Calculations on Er-doped polar orthorhombic ZrO2 (Pca2₁) with Er on 6.25% of cation sites and charge-compensating vacancies on 1.56% of O sites (clamped to the polar phase's (111) plane at -2% biaxial strain, in its own lowest orientation, one quasi-random Zr30Er2O63 cell) with r2SCAN meta-GGA (remark: not checked against measurements) yield a total energy relative to the ferroelectric orthorhombic (Pca2_1) film of -0.7 meV per formula unit.
With DFT-LDA, we obtain for polar orthorhombic (Pca21) HfO2 with Lu on 6.25% of the cation sites and compensating vacancies on 1.56% of the O sites (clamped to the polar phase's (001) plane at -2% biaxial strain, in its own lowest orientation, one quasi-random Hf30Lu2O63 cell) (remark: not checked against measurements) a total energy relative to the ferroelectric orthorhombic (Pca2_1) film of -25.5 meV per formula unit.
Calculations on Sr-doped, O-deficient tetragonal ZrO2 (P42/nmc) with Sr on 6.25% of cation sites and compensating vacancies on 3.12% of O sites (clamped to the polar phase's (001) plane at -2% biaxial strain, in its own lowest orientation, one quasi-random Zr30Sr2O62 cell) with r2SCAN+rVV10 (remark: this method missed its lab check) yield a total energy relative to the ferroelectric orthorhombic (Pca2_1) film of -14.8 meV per formula unit.
Calculations on Pbcn-phase HfO2 with Y and Nb substituting 6.25% and 6.25% of the cations, respectively (clamped to the polar phase's (001) plane at 0% biaxial strain, in its own lowest orientation, one quasi-random Hf28Y2Nb2O64 cell) with DFT (PBEsol) (remark: not checked against measurements) yield a total energy relative to the ferroelectric orthorhombic (Pca2_1) film of 74.9 meV per formula unit.
Calculations on Sr-doped polar orthorhombic Hf0.5Zr0.5O2 (Pca2₁) with Sr on 3.12% of cation sites and charge-compensating vacancies on 1.56% of O sites (clamped to the polar phase's (001) plane at -1% biaxial strain, in its own lowest orientation, one quasi-random Zr16Hf15SrO63 cell) with r2SCAN meta-GGA (remark: not checked against measurements) yield a total energy relative to the ferroelectric orthorhombic (Pca2_1) film of 0.0 meV per formula unit.
Calculations on Sc-doped, O-deficient tetragonal HfO2 (P42/nmc) with Sc on 12.5% of cation sites and compensating vacancies on 3.12% of O sites (clamped to the polar phase's (001) plane at 0% biaxial strain, in its own lowest orientation, one quasi-random Hf28Sc4O62 cell) with r2SCAN meta-GGA (remark: the same calculation in r2SCAN+rVV10 missed its lab check; the tetragonal cell is distorted, and is tetragonal only on average) yield a total energy relative to the ferroelectric orthorhombic (Pca2_1) film of 16.7 meV per formula unit.
With r2SCAN+rVV10, we obtain for antipolar Pbca-Hf0.5Zr0.5O2 with 3.12% of the host cations replaced by barium and 1.56% of the oxygen sites left vacant to compensate (clamped to the polar phase's (001) plane at +3% biaxial strain, in its own lowest orientation, one quasi-random Zr16Hf15BaO63 cell) (remark: not checked against measurements) a total energy relative to the ferroelectric orthorhombic (Pca2_1) film of -37.6 meV per formula unit.
Calculations on monoclinic (P21/c) ZrO2 with Lu on 6.25% of the cation sites and compensating vacancies on 1.56% of the O sites (clamped to the polar phase's (001) plane at 0% biaxial strain, in its own lowest orientation, one quasi-random Zr30Lu2O63 cell) with r2SCAN+rVV10 (remark: not checked against measurements) yield a total energy relative to the ferroelectric orthorhombic (Pca2_1) film of -24.9 meV per formula unit.
Calculations on antipolar Pbca-HfO2 with 6.25% of the host cations replaced by gadolinium and 1.56% of the oxygen sites left vacant to compensate (clamped to the polar phase's (111) plane at +1% biaxial strain, in its own lowest orientation, one quasi-random Hf30Gd2O63 cell) with DFT (PBEsol) (remark: not checked against measurements) yield a total energy relative to the ferroelectric orthorhombic (Pca2_1) film of -10.6 meV per formula unit.
Calculations on Zn-doped, O-deficient tetragonal Hf0.5Zr0.5O2 (P42/nmc) with Zn on 3.12% of cation sites and compensating vacancies on 1.56% of O sites (clamped to the polar phase's (001) plane at -2% biaxial strain, in its own lowest orientation, one quasi-random Zr16Hf15ZnO63 cell) with r2SCAN meta-GGA (remark: the same calculation in r2SCAN+rVV10 missed its lab check; the tetragonal cell has distorted in this method) yield a total energy relative to the ferroelectric orthorhombic (Pca2_1) film of 24.4 meV per formula unit.
Calculations on tetragonal (P42/nmc) Hf0.5Zr0.5O2 doped with 12.5 at.% Ce (cation basis) (clamped to the polar phase's (001) plane at -2% biaxial strain, in its own lowest orientation, one quasi-random Hf14Zr14Ce4O64 cell) with HSE06 on r2SCAN+rVV10 geometries (remark: the same calculation in r2SCAN+rVV10 missed its lab check) yield a total energy relative to the ferroelectric orthorhombic (Pca2_1) film of 16.9 meV per formula unit.
With DFT-LDA, we obtain for polar orthorhombic (Pca21) Hf0.5Zr0.5O2 with Ga on 12.5% of the cation sites and compensating vacancies on 3.12% of the O sites (clamped to the polar phase's (001) plane at 0% biaxial strain, in its own lowest orientation, one quasi-random Hf14Zr14Ga4O62 cell) (remark: not checked against measurements) a total energy relative to the ferroelectric orthorhombic (Pca2_1) film of 0.0 meV per formula unit.
Calculations on Y-doped polar orthorhombic HfO2 (Pca2₁) with Y on 6.25% of cation sites and charge-compensating vacancies on 1.56% of O sites (clamped to the polar phase's (111) plane at -1% biaxial strain, in its own lowest orientation, one quasi-random Hf30Y2O63 cell) with r2SCAN+rVV10 (remark: not checked against measurements) yield a total energy relative to the ferroelectric orthorhombic (Pca2_1) film of -0.1 meV per formula unit.
With DFT-LDA, we obtain for polar orthorhombic (Pca21) ZrO2 with Sc on 12.5% of the cation sites and compensating vacancies on 3.12% of the O sites (clamped to the polar phase's (001) plane at 0% biaxial strain, in its own lowest orientation, one quasi-random Zr28Sc4O62 cell) (remark: not checked against measurements) a total energy relative to the ferroelectric orthorhombic (Pca2_1) film of 0.0 meV per formula unit.
With DFT (PBEsol), we obtain for the P42/nmc tetragonal modification of ZrO2 (clamped to the polar phase's (011) plane at -3% biaxial strain, in its own lowest orientation) (remark: the same calculation in r2SCAN+rVV10 missed its lab check) a total energy relative to the ferroelectric orthorhombic (Pca2_1) film of -18.9 meV per formula unit.
With r2SCAN+rVV10, we obtain for polar orthorhombic (Pca21) ZrO2 with N on 3.12% of the anion sites and compensating vacancies on 1.56% of the O sites (clamped to the polar phase's (111) plane at 0% biaxial strain, in its own lowest orientation, Zr32O61N2 cell) (remark: not checked against measurements) a total energy relative to the ferroelectric orthorhombic (Pca2_1) film of 0.0 meV per formula unit.